r²SCAN on HSE06 geometries run on h-boron nitride, C_N–Be_B center, at the measured lattice, charge 0, spin 1, about C2v symmetry, nucleus: B with 3 N at 1.41 to 1.47 Å, 3.05 Å from the atom with the most spin, mean of 2 alike (remark: the ground state is unsure) finished: quadrupole coupling eQVzz/h of ¹¹B = 3.80 MHz, net spin on the atom (in its Voronoi cell) = 0.004 electrons